Computed values

Within SevenNet-0 (machine-learned potential), NbTiCo4 (F-43m) (remark: without LO-TO splitting) is found to have a highest zone-center phonon of 358 cm⁻¹.
tetragonal ordered Si₀.₅Sn₀.₅ (I-4m2) was studied in GFN1-xTB (tight binding), where its volume equals 19 Å³ per atom.
L12 Fe₃Pt (Pm-3m) was studied in r2SCAN, where its lowest optical phonon at the zone centre (negative if imaginary) equals 115.5 cm⁻¹.
Within PBEsol, orthorhombic AsOsP (Pmn2₁) is found to have a volume of 16 Å³ per atom.